{"formula": "monoclinic HfO2", "sg": "P21/c", "case": "Mg on Hf's site, net spin 0 μB at charge 0 and 1 μB at charge -1", "xc": "DFT-HSE06", "remark": "one charge is never the lowest (negative U); the carrier changes its orbital on the way; one vibration describes it poorly; the host also self-traps holes; such barriers missed their lab check, and real ones can be far lower", "classical barrier for hole capture at charge state -1 (configuration-coordinate diagram) [eV]": 0.57}